Calculated properties

monoclinic ordered Hf0.5Zr0.5N (space group C2/m) by r2SCAN meta-GGA -> computed band gap 0.00 eV
HfWN2 (space group P-6m2) by GGA-PBE -> energy of formation -0.78 eV/atom